According to r²SCAN+D3(BJ), aluminum on the zinc site (site 2 of 2) in Cd₂ZnTe₃ (space group P1, no. 1) (substitution level 1/4) has a substitution energy E_sub of 1.15 eV. At the DFT-HSE06 level, sulfur on the selenium site (site 1 of 3) in Cd₃HgSe₄ (space group Pmn2₁, no. 31) (substitution level 1/16) (remark: doubtful: it includes the strain energy of another functional's geometry) shows a substitution energy E_sub of 0.03 eV. According to r²SCAN+rVV10+SOC, W substituting for Sb (site 2 of 2) in In4Sb3Se (space group I-42m) (1 in 12) (remark: doubtful: it includes the strain energy of another functional's geometry) has a substitution energy E_sub of 4.87 eV. At the DFT-PBEsol level, Ge substituting for P (site 2 of 5) in In5AlP5Sb (space group P3m1) (1 in 15) shows a substitution energy E_sub of 1.15 eV. At the DFT-r2SCAN level, indium on the aluminum site (8-fold site) in TiIr₂RhAl₄ (space group R3̄m, no. 166) (substitution level 1/16) (remark: not the ground state) shows a substitution energy E_sub of 1.66 eV. According to DFT-r2SCAN, Rh substituting for Mo (site 1 of 2) in MoN (space group P63/mmc) (1 in 16) has a substitution energy E_sub of 2.06 eV. According to GAM, cadmium on the silver site (site 1 of 4) in Ag₅Al₇ (space group Pm, no. 6) (substitution level 1/10) has a substitution energy E_sub of 0.34 eV. At the r²SCAN+rVV10+SOC level, hafnium on the titanium site (site 1 of 2) in TiGeO₄ (space group Pmmm, no. 47) (substitution level 1/8) shows a substitution energy E_sub of -0.60 eV. At the DFT-r2SCAN level, La substituting for Ca (18-fold site) in Ca3Pt4Zn7 (space group P-1) (1 in 6) shows a substitution energy E_sub of -0.74 eV. According to DFT-r2SCAN, lithium on the platinum site in Pt₂B (space group P6₃/mmc, no. 194) (substitution level 1/16) has a substitution energy E_sub of -0.97 eV. At the DFT-r2SCAN level, Pb substituting for Ti in CaTi2O4 (space group Cmcm) (1 in 12) shows a substitution energy E_sub of 5.81 eV. According to SOGGA, antimony on the arsenic site in Sc₃AsS₂ (space group P3̄m1, no. 164) (substitution level 1/4) has a substitution energy E_sub of 1.35 eV.